Q: What does DFT (r2SCAN) give for Te2SO9 in No. 65 (external pressure of 4 GPa)?
A: The calculated band gap is 0.00 eV.